Simulation summary

BaSrBe4N4 in P4/nbm; DFT-HSE06; theoretical direct gap Eg^dir 2.68 eV; theoretical SOC-corrected band gap 2.66 eV
monoclinic Mg2GeSiN4 in Pc; DFT-HSE06; theoretical direct gap Eg^dir 5.12 eV